At the r²SCAN level, MgPd2Ag (P4/mmm) shows a N_4d(E_F) of Pd in states/(eV·Pd atom) of 0.15 and a N_4d(E_F) of Ag in states/(eV·Ag atom) of 0.041.
According to r²SCAN, Y3Mg3RhPt2 (P-62m) has a N_4d(E_F) of Y in states/(eV·Y atom) of 0.97, a N_4d(E_F) of Rh in states/(eV·Rh atom) of 0.29 and a N_5d(E_F) of Pt in states/(eV·Pt atom) of 0.14.
According to r²SCAN, MgTi3Zn4 (Pmmm) has a N_3d(E_F) of Ti in states/(eV·Ti atom) of 0.81 and a N_3d(E_F) of Zn in states/(eV·Zn atom) of 0.010.
At the r²SCAN level, Sc2CoAu (P4/mmm) shows a N_3d(E_F) of Sc in states/(eV·Sc atom) of 0.52, a N_3d(E_F) of Co in states/(eV·Co atom) of 0.16 and a N_5d(E_F) of Au in states/(eV·Au atom) of 0.091.
At the r²SCAN level, Nb3CP (Cmcm) shows a N_4d(E_F) of Nb in states/(eV·Nb atom) of 0.76, a N_2p(E_F) of C in states/(eV·C atom) of 0.14 and a N_3p(E_F) of P in states/(eV·P atom) of 0.11.
According to r²SCAN+rVV10, Na3Th2PaTe6 (C2/m) has a N_6d(E_F) of Th in states/(eV·Th atom) of 0.87, a N_5f(E_F) of Th in states/(eV·Th atom) of 0.16, a N_6d(E_F) of Pa in states/(eV·Pa atom) of 0.62, a N_5f(E_F) of Pa in states/(eV·Pa atom) of 0.83, a N_5s(E_F) of Te in states/(eV·Te atom) of 0.003 and a N_5p(E_F) of Te in states/(eV·Te atom) of 0.066.
According to r²SCAN+rVV10, Sr2GaGeTe5 (Cmc21) has a N_5p(E_F) of Te in states/(eV·Te atom) of 0.42.
At the r²SCAN level, NiRhCu (P21/m) shows a N_3d(E_F) of Ni in states/(eV·Ni atom) of 1.11, a N_4d(E_F) of Rh in states/(eV·Rh atom) of 1.01 and a N_3d(E_F) of Cu in states/(eV·Cu atom) of 0.20.
At the r²SCAN level, Nb14WGe (Cmmm) shows a N_4d(E_F) of Nb in states/(eV·Nb atom) of 0.94, a N_5d(E_F) of W in states/(eV·W atom) of 0.49, a N_4s(E_F) of Ge in states/(eV·Ge atom) of 0.065 and a N_4p(E_F) of Ge in states/(eV·Ge atom) of 0.20.
At the r²SCAN level, ScTi3 (Pmmn) shows a N_3d(E_F) of Sc in states/(eV·Sc atom) of 0.48 and a N_3d(E_F) of Ti in states/(eV·Ti atom) of 0.89.
According to r²SCAN+rVV10, ZrTeS (P63mc) has a N_4d(E_F) of Zr in states/(eV·Zr atom) of 0.088, a N_5s(E_F) of Te in states/(eV·Te atom) of 0.001, a N_5p(E_F) of Te in states/(eV·Te atom) of 0.010 and a N_3p(E_F) of S in states/(eV·S atom) of 0.021.
At the r²SCAN level, CaAg2GaAl (Imm2) shows a N_3d(E_F) of Ca in states/(eV·Ca atom) of 0.58, a N_4d(E_F) of Ag in states/(eV·Ag atom) of 0.068, a N_4s(E_F) of Ga in states/(eV·Ga atom) of 0.049, a N_4p(E_F) of Ga in states/(eV·Ga atom) of 0.68 and a N_3p(E_F) of Al in states/(eV·Al atom) of 0.52.
According to r²SCAN, HfNiP (P63/mmc) has a N_5d(E_F) of Hf in states/(eV·Hf atom) of 0.83, a N_3d(E_F) of Ni in states/(eV·Ni atom) of 0.46 and a N_3p(E_F) of P in states/(eV·P atom) of 0.096.
At the r²SCAN level, La2IrZn2 (C2/m) shows a N_5d(E_F) of La in states/(eV·La atom) of 1.04, a N_4f(E_F) of La in states/(eV·La atom) of 0.096, a N_5d(E_F) of Ir in states/(eV·Ir atom) of 0.26 and a N_3d(E_F) of Zn in states/(eV·Zn atom) of 0.010.
At the r²SCAN level, YCoAl3 (Pnma) shows a N_4d(E_F) of Y in states/(eV·Y atom) of 0.58, a N_3d(E_F) of Co in states/(eV·Co atom) of 0.75 and a N_3p(E_F) of Al in states/(eV·Al atom) of 0.25.
According to r²SCAN+rVV10, CoTeSe (P3m1) has a N_3d(E_F) of Co in states/(eV·Co atom) of 0.58, a N_5s(E_F) of Te in states/(eV·Te atom) of 0.013, a N_5p(E_F) of Te in states/(eV·Te atom) of 0.37 and a N_4p(E_F) of Se in states/(eV·Se atom) of 0.42.
At the r²SCAN level, HoPtGa (Pnma) shows a N_5d(E_F) of Ho in states/(eV·Ho atom) of 0.52, a N_5d(E_F) of Pt in states/(eV·Pt atom) of 0.20, a N_4s(E_F) of Ga in states/(eV·Ga atom) of 0.042 and a N_4p(E_F) of Ga in states/(eV·Ga atom) of 0.51.
At the r²SCAN level, Ca2Ag3 (R-3m) shows a N_3d(E_F) of Ca in states/(eV·Ca atom) of 0.41 and a N_4d(E_F) of Ag in states/(eV·Ag atom) of 0.024.
According to r²SCAN, Ba2RhZn3Sn4 (P-4m2) has a N_5d(E_F) of Ba in states/(eV·Ba atom) of 0.57, a N_4d(E_F) of Rh in states/(eV·Rh atom) of 1.06, a N_3d(E_F) of Zn in states/(eV·Zn atom) of 0.012, a N_5s(E_F) of Sn in states/(eV·Sn atom) of 0.073 and a N_5p(E_F) of Sn in states/(eV·Sn atom) of 0.54.
According to r²SCAN, Hf4Zr2In3N3 (C2/c) has a N_5d(E_F) of Hf in states/(eV·Hf atom) of 0.53, a N_4d(E_F) of Zr in states/(eV·Zr atom) of 0.65, a N_5s(E_F) of In in states/(eV·In atom) of 0.011, a N_5p(E_F) of In in states/(eV·In atom) of 0.17 and a N_2p(E_F) of N in states/(eV·N atom) of 0.052.
At the r²SCAN level, Ni2TiIn (Fm-3m) shows a N_3d(E_F) of Ni in states/(eV·Ni atom) of 0.80, a N_3d(E_F) of Ti in states/(eV·Ti atom) of 1.31, a N_5s(E_F) of In in states/(eV·In atom) of 0.024 and a N_5p(E_F) of In in states/(eV·In atom) of 0.34.
At the r²SCAN level, UNi4Sn (F-43m) shows a N_6d(E_F) of U in states/(eV·U atom) of 0.33, a N_5f(E_F) of U in states/(eV·U atom) of 1.26, a N_3d(E_F) of Ni in states/(eV·Ni atom) of 0.79, a N_5s(E_F) of Sn in states/(eV·Sn atom) of 0.008 and a N_5p(E_F) of Sn in states/(eV·Sn atom) of 0.40.
According to r²SCAN, Ba3TaO6 (C2/m) has a N_5d(E_F) of Ba in states/(eV·Ba atom) of 0.054, a N_5d(E_F) of Ta in states/(eV·Ta atom) of 0.009 and a N_2p(E_F) of O in states/(eV·O atom) of 0.73.
At the r²SCAN level, Sc8AsP3Te4 (R-3m) shows a N_3d(E_F) of Sc in states/(eV·Sc atom) of 0.78, a N_4s(E_F) of As in states/(eV·As atom) of 0.004, a N_4p(E_F) of As in states/(eV·As atom) of 0.059, a N_3p(E_F) of P in states/(eV·P atom) of 0.051, a N_5s(E_F) of Te in states/(eV·Te atom) of 0.004 and a N_5p(E_F) of Te in states/(eV·Te atom) of 0.084.